compound	symmetry	system	method	remark	result
monoclinic Zr<sub>3</sub>Si<sub>5</sub>C<sub>4</sub>Ge<sub>4</sub>	Pm	-	r2SCAN meta-GGA	doubtful: it includes the strain energy of another functional's geometry	ΔE<sub>f</sub> -0.02 eV atom⁻¹
rhombohedral GeGa<sub>2</sub>Te<sub>4</sub>	R-3m	+3% [0001] uniaxial strain	rev-vdW-DF2	-	mean strain normal to the load axis -0.512 %
trigonal HfTa<sub>2</sub>N<sub>3</sub>	P-3m1	-	MACE-MPA-0 (machine-learned potential)	-	elastic modulus C<sub>44</sub> 102.6 GPa; ν<sub>H</sub> 0.402; longitudinal sound velocity v<sub>l</sub> (polycrystalline) 5.189 km s⁻¹; transverse elastic wave velocity in the polycrystal 2.097 km s⁻¹; Debye temperature Θ<sub>D</sub> from the average sound velocity 316.4 K
Pb3As2O8	C2	-	PET-OMAD-S (machine-learned potential)	-	lowest zone-center optical phonon frequency (negative if imaginary) 51.13 1/cm